With vdW-DF2, we obtain for Ta$_3$W$_2$Ru in P4/mmm a density of states within about 0.2 eV of the Fermi energy of 0.572 states/eV per atom.